Crystal & Space group & Case & Theory & Remark & Result \\
\hline
CN* on Al-terminated θ-CuAl$_2$(001) & - & surface cell area 1.46 nm² & rev-vdW-DF2 & - & work function of the adsorbate-covered surface at 0.7 per nm² 4.07 eV; adsorbate Bader charge, averaged over the adlayer, at 0.7 adsorbates/nm² -1.13 e; work function of the adsorbate-covered surface at 2.7 per nm² 4.41 eV; adsorbate Bader charge, averaged over the adlayer, at 2.7 adsorbates/nm² -1.11 e \\
adlayer of EtCp on Si-terminated IrSi(011) (axes b < a < c) & - & surface cell area 1.57 nm² & rev-vdW-DF2 & - & work function of the adsorbate-covered surface at 0.6 per nm² 4.61 eV; adsorbate Bader charge, averaged over the adlayer, at 0.6 adsorbates/nm² -1.13 e; work function of the adsorbate-covered surface at 1.3 per nm² 4.42 eV; adsorbate Bader charge, averaged over the adlayer, at 1.3 adsorbates/nm² -1.16 e; work function of the adsorbate-covered surface at 1.9 per nm² 4.27 eV; adsorbate Bader charge, averaged over the adlayer, at 1.9 adsorbates/nm² -1.15 e \\
MoP & P-6m2 & free-standing 1.11 nm thick (0001) film, 7 atomic layers, both faces Mo-terminated & r²SCAN & this method missed its lab check on elements' work functions & work function 4.13 eV \\
CH-covered Co(0001) & - & surface cell area 0.85 nm² & rev-vdW-DF2 & - & work function of the adsorbate-covered surface at 18.8 per nm² 3.35 eV; adsorbate Bader charge, averaged over the adlayer, at 18.8 adsorbates/nm² -0.33 e \\
an adlayer of CN on Pt(111) & - & 1.29 nm² cell & rev-vdW-DF2 & - & work function of the adsorbate-covered surface at 6.2 per nm² 7.95 eV; adsorbate Bader charge, averaged over the adlayer, at 6.2 adsorbates/nm² -0.30 e; work function of the adsorbate-covered surface at 7.8 per nm² 8.78 eV; adsorbate Bader charge, averaged over the adlayer, at 7.8 adsorbates/nm² -0.26 e; work function of the adsorbate-covered surface at 9.3 per nm² 9.21 eV; adsorbate Bader charge, averaged over the adlayer, at 9.3 adsorbates/nm² -0.23 e \\
an adlayer of SiH3 on Si-terminated TaSi2(10-12) & - & 1.53 nm² cell & rev-vdW-DF2 & the surface itself rearranges; at best metastable in rev-vdW-DF2 & work function of the adsorbate-covered surface at 9.2 per nm² 4.76 eV \\
O-covered W(110) at a coverage of 3.5 O atoms/nm², starting from the clean surface & - & 0.85 nm² surface cell & RPBE//r2SCAN+rVV10 & r2SCAN+rVV10 missed its lab check on level shifts & work function Φ 4.58 eV; Δφ vs. the unmodified surface -0.07 eV \\
C adatom layer on the Si/Ti-terminated TiSi$_2$(131) slab (Strukturbericht C54, bulk lattice parameters a < b < c) & - & surface cell area 1.11 nm² & rev-vdW-DF2 & the surface itself rearranges; may be far too high, as forms that rebuild the surface were set aside & work function of the adsorbate-covered surface at 10.0 per nm² 4.96 eV; adsorbate Bader charge, averaged over the adlayer, at 10.0 adsorbates/nm² -2.29 e \\
an adlayer of CH3CH(CH2)CH3 on Al/Rh-terminated RhAl(110) & - & 1.01 nm² cell & rev-vdW-DF2 & the surface itself rearranges; at best metastable in rev-vdW-DF2; a forced packing, past saturation & work function of the adsorbate-covered surface at 7.9 per nm² 4.21 eV; adsorbate Bader charge, averaged over the adlayer, at 7.9 adsorbates/nm² -0.65 e \\
atomic F adlayer on Si/Ti-terminated Ti$_5$Si$_3$(0001) & - & surface cell area 1.44 nm² & rev-vdW-DF2 & the surface itself rearranges; lies above a mixture of thinner and denser layers in rev-vdW-DF2; the program warned about an electronic state & work function of the adsorbate-covered surface at 12.5 per nm² 5.86 eV; adsorbate Bader charge, averaged over the adlayer, at 12.5 adsorbates/nm² -0.80 e \\
pseudomorphic Ru on bare WC(0001), ending in W & - & 1 monolayer & r2SCAN+rVV10 & - & work function Φ 4.22 eV; d$_{min}$ between first-ML atoms and substrate W 2.61 Å; first-layer Bader charge per atom -0.42 e; surface-layer spin moment per atom, magnitude, from Hirshfeld analysis 0.00 Bohr magnetons; top-layer d-band centroid relative to the Fermi energy -0.96 eV \\
CO-covered Ru(0001) & - & surface cell area 1.02 nm² & rev-vdW-DF2 & - & work function of the adsorbate-covered surface at 12.8 per nm² 7.05 eV; adsorbate Bader charge, averaged over the adlayer, at 12.8 adsorbates/nm² -0.24 e; work function of the adsorbate-covered surface at 15.7 per nm² 7.84 eV; adsorbate Bader charge, averaged over the adlayer, at 15.7 adsorbates/nm² -0.26 e \\
cubic AlCo & Pm$\bar{3}$m, No. 221 & free-standing (100) nanofilm (thickness 1.84 nm), atomic layers: 13, termination: Al on both faces & RPBE on rescaled PBEsol geometries & this method missed its lab check on elements' work functions & work function 3.58 eV \\
an adlayer of atomic Si on Si-terminated PtSi(011) (axes b < a < c) & - & 1.58 nm² cell & rev-vdW-DF2 & the surface itself rearranges; lies above a mixture of thinner and denser layers in rev-vdW-DF2 & work function of the adsorbate-covered surface at 7.6 per nm² 4.64 eV; adsorbate Bader charge, averaged over the adlayer, at 7.6 adsorbates/nm² 0.25 e \\
clean Cu(110) surface & - & full inhibitor layer of (dimethylamino)trimethylsilane (bound by SiMe3(NMe2) → SiC5H14N* + ½ H2), 1.08 nm² surface unit cell, packing density 1.9 molecules/nm² & r2SCAN+rVV10 & - & work function Φ 3.14 eV \\
an adlayer of NH3 on Rh(111) & - & 1.01 nm² cell & rev-vdW-DF2 & - & work function of the adsorbate-covered surface at 7.0 per nm² 2.41 eV; adsorbate Bader charge, averaged over the adlayer, at 7.0 adsorbates/nm² 0.01 e \\
Cl-adsorbed TiN(100) (θ = 11.2 Cl/nm², initially adsorbate-free surface) & - & 0.71 nm² surface cell & r2SCAN+rVV10 & a rebuilt layer, which a real surface needn't reach & work function Φ 6.14 eV; Δφ vs. the unmodified surface 3.33 eV \\
layer of O adatoms on the Mo/N-terminated β-Mo$_2$N(001) surface & - & surface cell area 1.08 nm² & rev-vdW-DF2 & the surface itself rearranges & work function of the adsorbate-covered surface at 13.0 per nm² 6.35 eV; adsorbate Bader charge, averaged over the adlayer, at 13.0 adsorbates/nm² -0.88 e \\
Si-terminated RhSi(011) surface (MnP type, axes b < a < c) with adsorbed N atoms & - & surface cell area 1.58 nm² & rev-vdW-DF2 & the surface itself rearranges; at best metastable in rev-vdW-DF2 & work function of the adsorbate-covered surface at 13.9 per nm² 5.61 eV; adsorbate Bader charge, averaged over the adlayer, at 13.9 adsorbates/nm² -1.61 e \\
pseudomorphic aluminum on platinum (111) & - & 1-ML overlayer & r2SCAN+rVV10 & the slab's magnetism may be an artefact & work function Φ 4.69 eV; d$_{min}$ between first-ML atoms and substrate Pt 2.60 Å; first-layer Bader charge per atom 1.01 e; surface-layer spin moment per atom, magnitude, from Hirshfeld analysis 0.00 Bohr magnetons \\
cubic AlIr & Pm$\bar{3}$m, No. 221 & free-standing (110) nanofilm (thickness 0.42 nm), 2 monolayers & RPBE on rescaled r2SCAN geometries & this method missed its lab check on elements' work functions & work function 4.89 eV \\
single Au adatom on suspended graphene with one C vacancy, biaxially stretched by 4% & - & adatom at its adsorption site, supercell with 71 sheet atoms & r2SCAN+rVV10 & - & work function on the side with the atom 4.35 eV \\
cubic Mo & Im$\bar{3}$m, No. 229 & free-standing [110] NW (diameter 0.6 nm), 8 atoms per unit cell & RPBE on rescaled r2SCAN geometries & this method missed its lab check on elements' work functions & work function 3.79 eV \\
cubic Ir & Fm$\bar{3}$m, No. 225 & free-standing (111) nanofilm (thickness 3.11 nm), 14 monolayers & r²SCAN & this method missed its lab check on elements' work functions & work function 5.54 eV \\
cubic CoSi$_2$ & Fm$\bar{3}$m, No. 225 & free-standing (100) nanofilm (thickness 0.71 nm), atomic layers: 5, termination: Si on both faces & r²SCAN & this method missed its lab check on elements' work functions & work function 4.90 eV \\
pseudomorphic iridium on palladium (111) & - & 2-layer film & r2SCAN+rVV10 & the program warned about an electronic state; the slab's magnetism may be an artefact & work function Φ 5.63 eV; d$_{min}$ between first-ML atoms and substrate Pd 2.72 Å; first-layer Bader charge per atom 0.06 e; surface-layer spin moment per atom, magnitude, from Hirshfeld analysis 0.06 Bohr magnetons; top-layer d-band centroid relative to the Fermi energy -2.36 eV \\
an adlayer of CN on Si-terminated NbSi2(10-12) & - & 1.53 nm² cell & rev-vdW-DF2 & the surface itself rearranges; may be far too high, as forms that rebuild the surface were set aside & work function of the adsorbate-covered surface at 12.4 per nm² 7.22 eV; adsorbate Bader charge, averaged over the adlayer, at 12.4 adsorbates/nm² -1.69 e \\
an adlayer of atomic Br on Sc/Si-terminated ScSi(010) (axes c < a < b) & - & 1.16 nm² cell & rev-vdW-DF2 & the surface itself rearranges; at best metastable in rev-vdW-DF2; the program warned about an electronic state & work function of the adsorbate-covered surface at 10.3 per nm² 5.55 eV; adsorbate Bader charge, averaged over the adlayer, at 10.3 adsorbates/nm² -0.55 e \\
AlF adlayer on the Al/Ni-terminated NiAl(110) surface & - & surface cell area 0.94 nm² & rev-vdW-DF2 & lies above a mixture of thinner and denser layers in rev-vdW-DF2 & work function of the adsorbate-covered surface at 4.3 per nm² 6.33 eV; adsorbate Bader charge, averaged over the adlayer, at 4.3 adsorbates/nm² 0.81 e; work function of the adsorbate-covered surface at 6.4 per nm² 4.92 eV; adsorbate Bader charge, averaged over the adlayer, at 6.4 adsorbates/nm² 0.63 e; work function of the adsorbate-covered surface at 11.7 per nm² 4.67 eV \\
tetragonal NbP & I4$_1$md, No. 109 & free-standing (100) nanofilm (thickness 0.5 nm), 3 monolayers & r²SCAN & this method missed its lab check on elements' work functions; magnetic here, unlike the bulk, perhaps spuriously & work function 4.68 eV \\
O-covered Al(110) at a coverage of 1.1 O atoms/nm², starting from the clean surface & - & 0.90 nm² surface cell & RPBE//r2SCAN+rVV10 & r2SCAN+rVV10 missed its lab check on level shifts & work function Φ 3.96 eV; Δφ vs. the unmodified surface -0.06 eV \\
cubic ScAl$_3$ & Pm$\bar{3}$m, No. 221 & free-standing (100) nanofilm (thickness 0.61 nm), ordered array of 6 fluorine adatoms per nm² on the upper face of 3 atomic layers ending in aluminum on both sides & r²SCAN & this method missed its lab check on elements' work functions & WF (avg. of top and bottom faces) 4.19 eV \\